1. Ag6SiO4(SO4) (space group I41/amd): r2SCAN meta-GGA ΔEf -1.08 eV/atom
2. potassium cuprate(III) (space group Cmcm, orthorhombic), (100) surface plane, KCuO2 termination above KCuO2: r2SCAN meta-GGA occupied surface-state level above the bulk VBM 0.58 eV, average surface stress (fxx + fyy)/2 (positive in tension) -0.2 N/m
3. Sb2.571Bi1.429GeTe7 (space group P-3m1, trigonal), randomly substituted solid solution: r2SCAN+rVV10 ΔEf -0.16 eV/atom
4. Ta4N5 (space group I4/m), dilute Nb solute on Ta's site: r2SCAN meta-GGA solution energy at the solubility limit -0.03 eV, ΔV 0.5 Å³ per solute atom
5. (110) Ti5Ge surface (space group Cmmm, orthorhombic), a half layer of Ge termination above Ti: r2SCAN meta-GGA average surface stress (fxx + fyy)/2 (positive in tension) 1.7 N/m
6. (11-20) In2Zn2O5 surface (space group R3m, rhombohedral), In2Zn2O5 termination above In2Zn2O5, from the bulk band edges: r2SCAN meta-GGA ionization potential (IP) 6.05 eV
7. (110) europium aluminium borate surface (space group C2, monoclinic), O termination above O, B and O, from the bulk band edges: HSE06 hybrid DFT electron affinity 5.99 eV
8. (001) V2ZnCuO7 surface (space group C2, monoclinic), Zn termination above O, from the bulk band edges: HSE06 hybrid DFT electron affinity 4.12 eV
9. Sr2ScNbO6 (space group P21/c), (10-1) surface, ending in O over O and O: r2SCAN meta-GGA specific surface energy 1.33 J m⁻²
10. ternary skutterudite Ge3Ir2S3, Br_{S}, site 18f at 0.03 0.19 0.83, in the growth that favours it most: r2SCAN with HSE06 band edges formation energy ΔEf with the Fermi level at the center of the bandgap 1.96 eV
11. (101) ZnMgTe2 surface (space group I-42d, tetragonal), a half layer of Te termination above Mg: r2SCAN+rVV10 occupied surface-state level above the bulk VBM 0.11 eV, average surface stress (fxx + fyy)/2 (positive in tension) 0.1 N/m
12. AgSnO5P (space group C2/c, monoclinic), O_{i}: r2SCAN with HSE06 band edges (remark: further charges may be stable) unpaired electron number in the q = 0 state 0.00, unpaired electron number in the q = -1 state 1, unpaired electron number in the q = -2 state 0.00
13. B-type scandium sesquioxide (space group C2/m, monoclinic), O_{i}: HSE06 hybrid DFT (remark: further charges may be stable) trap level Et − Ev (0/+2) 0.91 eV, trap depth Ec − Et (0/+2) 4.31 eV, trap level Et − Ev (−2/0) 2.41 eV, trap depth Ec − Et (−2/0) 2.82 eV
14. chromium aluminium carbide MAX phase, Va_{C}[0], C-rich: r2SCAN meta-GGA defect formation energy 0.98 eV
15. BaTa2O3(PO4)2 (space group R-3m), (11-20) surface, ending in half a plane of O over BaTa2O5P2, from the bulk band edges: HSE06 hybrid DFT ionization potential (IP) 7.61 eV
16. (110) Al5In3O12 surface (space group Ia-3d, cubic), a half layer of Al termination above O, from the bulk band edges: HSE06 hybrid DFT ionization potential (IP) 8.36 eV
17. hafnium zirconate (space group Pc, monoclinic), nearest-neighbor H_{i}–H_{i} pair, an ordered alloy: HSE06 hybrid DFT metastable trap level Et − Ev (−2/−1) 2.76 eV, metastable trap depth Ec − Et (−2/−1) 2.83 eV
18. (100) hexavanadium tridecaoxide surface (space group C2/m, monoclinic), O termination above O and V and, on the other side, O termination above V: r2SCAN meta-GGA average surface energy 0.98 J m⁻², mean tensile surface stress τ (in-plane average) -0.4 N/m
19. MgLi2Br4 (space group Cmmm, orthorhombic), Sc_{Mg}, in the growth that favours it most: r2SCAN with HSE06 band edges formation energy ΔEf with the Fermi level at the center of the bandgap -0.74 eV
20. Te2SO7 (space group Pmn21, orthorhombic), Cl_{O}, site 2a at 0 0.71 0.67, in the growth that favours it most: r2SCAN+rVV10 with HSE06 band edges (remark: The perfect crystal gains by a distortion that a defect or a carrier set off in another calculation, so it is probably unstable at 0 K, and these numbers are for the undistorted form) formation energy ΔEf with the Fermi level at the center of the bandgap 1.33 eV
21. Mn0.125V1.875O5 (space group Pmmn, orthorhombic), randomly substituted solid solution: r2SCAN+rVV10 ΔEf -2.42 eV/atom
22. (110) Ga2SbP surface (space group I-42d, tetragonal), Ga termination above SbP: r2SCAN meta-GGA specific surface energy 0.68 J m⁻²
23. MoGa4 (space group Im-3m), (211) surface, ending in 2 Ga over MoGa2 and, on the other side, ending in MoGa2 over 2 Ga: r2SCAN meta-GGA average surface energy 1.46 J m⁻², mean tensile surface stress τ (in-plane average) 0.3 N/m
24. (001) Ru2GdP2 surface (space group I4/mmm, tetragonal), Gd termination above P: r2SCAN meta-GGA vacuum work function 2.84 eV
25. In2Sc4O9 (space group P-3c1, trigonal), Sc_{In}, in the growth that favours it most: r2SCAN with HSE06 band edges (remark: further charges may be stable) formation energy ΔEf with the Fermi level at the center of the bandgap -0.07 eV
26. (101) Co2CaGe2 surface (space group I4/mmm, tetragonal), a half layer of Ca termination above Co: r2SCAN meta-GGA average surface stress (fxx + fyy)/2 (positive in tension) -0.4 N/m
27. (110) silicon(IV) oxide surface (space group C2221, orthorhombic), O termination above Si, from the bulk band edges: HSE06 hybrid DFT ionization potential (IP) 10.30 eV [experiment: SiO2 (amorphous): ionisation energy = 9.4 eV]
28. (010) α-IrV surface (space group Cmmm, orthorhombic), a half layer of V termination above Ir: r2SCAN meta-GGA specific surface energy 3.30 J m⁻²
29. (10-10) La2TeS2 surface (space group P-3m1, trigonal), a half layer of Te termination above LaS: r2SCAN+rVV10 average surface stress (fxx + fyy)/2 (positive in tension) 0.2 N/m
30. zinc-blende SiGe (space group F-43m, cubic), nearest-neighbor P_{Ge}–Va_{Ge} pair, an ordered alloy: HSE06 hybrid DFT (remark: P_Ge–v_Ge(-1) can rearrange into a lower defect; the host may rearrange around P_Ge–v_Ge(-1); P_Ge–v_Ge can rearrange into a lower defect; v_Ge(-3) can rearrange into a lower defect) Eb (Fermi energy at the conduction band edge, > 0 is attractive) 1.06 eV
31. Ni5Ba6O15 (space group R32, rhombohedral): r2SCAN+U energy above the convex hull 0.0 meV atom⁻¹, calculated density 6.21 g/cm^3
32. Cu2ZnSn0.125Ge0.875S4 (space group Pmn21, orthorhombic), randomly substituted solid solution: r2SCAN meta-GGA mean nearest-neighbour Sn–S distance 2.41 angstrom, mean nearest-neighbour Ge–S distance 2.25 angstrom